First-principles data

1. In4AlSbP4 (Imm2): HSE06 (remark: doubtful: it includes the strain energy of another functional's geometry) mixing enthalpy with respect to Imm2 In4AlSb5 and Imm2 In4AlP5 28.26 meV per atom